Calculated properties

Q: What does DFT (r2SCAN) give for Lu<sub>3</sub>GaO<sub>6</sub> in Cmc2<sub>1</sub>?
A: The atomic volume is 12.5 A^3/atom.